Compound, Case, Method, Remark, Result
underdense amorphous InGaZnO4 of density 5.53 g/cm³, "Zn atom (bonded to 4 O; 3.33 Å from the defect) at an O vacancy holding one H (charge -1; as H on metal; the missing O was bonded to 3 In and 1 Ga; nearest metals Ga at 2.0 Å, In at 2.2 Å, In at 2.3 Å, In at 2.7 Å and In at 3.0 Å)", r²SCAN, "such values missed their lab check; a learned potential made the glass; metals trap two of the electrons, and in HSE06 such forms are almost never as stable as charge +1", ⁶⁷Zn NQCC (C_Q) 16.5 MHz; quadrupolar asymmetry parameter η_Q 0.77
amorphous In-Ga-Zn-O (In:Ga:Zn = 1:1:2), "Zn atom (bonded to 4 O; 3.58 Å from the defect) at interstitial H (charge +1; as a hydroxyl; nearest metals Zn at 2.2 Å, Zn at 2.4 Å, Zn at 2.5 Å, Ga at 2.5 Å and In at 2.7 Å)", HSE06 on r²SCAN geometries, such values missed their lab check; a learned potential made the glass, ⁶⁷Zn NQCC (C_Q) 24.1 MHz
amorphous In-Ga-Zn oxide (In:Ga:Zn = 1:1:4), "Zn atom (bonded to 4 O; 3.86 Å from the defect) at an O vacancy holding two H (charge 0; as two H on metals; the missing O was bonded to 1 In and 3 Zn; nearest metals Zn at 1.9 Å, Zn at 2.1 Å, Zn at 2.3 Å, In at 2.6 Å and Zn at 3.1 Å)", r²SCAN, such values missed their lab check; a learned potential made the glass, ⁶⁷Zn NQCC (C_Q) -23.8 MHz; quadrupolar asymmetry parameter η_Q 0.83
amorphous In-Ga-Zn-O (In:Ga:Zn = 2:1:2), "Zn atom (bonded to 4 O; 2.86 Å from the defect) at interstitial H (charge -1; as a hydroxyl; nearest metals Zn at 2.6 Å, In at 2.7 Å, In at 2.7 Å, Zn at 2.9 Å and In at 2.9 Å)", HSE06 on r²SCAN geometries, "such values missed their lab check; a learned potential made the glass; it may ionize in a larger cell; metals trap two of the electrons, and in HSE06 such forms are almost never as stable as charge +1", ⁶⁷Zn NQCC (C_Q) -23.8 MHz